DFT results

Q: What does DFT-r2SCAN give for nitrogen on the oxygen site adjacent to a hydrogen interstitial in baddeleyite-type hafnium dioxide (oxygen site having 4 hafnium neighbours, mean distance 2.20 Å, excess of spin-up over spin-down worth 1 μB at charge -1 and 0 μB at charge -2, charge -1 relaxed to a metastable form) (remark: one charge is never the lowest (negative U); the pair isn't bound at some charges; the host also self-traps holes; such energies were too low in their lab check)?
A: The vertical emission energy for radiative hole capture at charge state -2 is 0.65 eV and the vertical optical transition energy for hole ionization at q = -1 is 4.05 eV.

Task: estimate the DFT-HSE06 result for a regular C-C bond near the interface of SiO2 on the polar faces of 4H-SiC (model 4) (1.1 Å into the 4H-SiC from interface 1, the Si face, (0001), of 4H-SiC against SiO2, at a site bonded to 1 C + 3 Si) (remark: one site in one model; this method missed its lab check).
Answer: isotropic C-13 HFC of the atom with the most spin, q = -1 126.2 MHz

Q: What does r2SCAN+rVV10//rev-vdW-DF2 give for atomic F adsorbed on Si-terminated MnP-type RhSi(011) (axes b < a < c) (remark: the same calculation in rev-vdW-DF2 missed its lab check on binding energies)?
A: The ΔG_ads (harmonic approximation, 200 °C, 10 Pa) is -4.39 eV, the ΔG_ads (harmonic approximation, 300 °C, 10 Pa) is -4.18 eV and the ΔG_ads (harmonic approximation, 400 °C, 10 Pa) is -3.97 eV.

Task: estimate the optB88-vdW//rev-vdW-DF2 result for RhO(CH2CHCHCH2)* dissociation into RhO* and CH2CHCHCH2* on Rh(111) (remark: the same calculation in rev-vdW-DF2 missed its lab check; close to its periodic image, so may depend on the cell's size).
Answer: activation energy from the adsorbed reactant 0.56 eV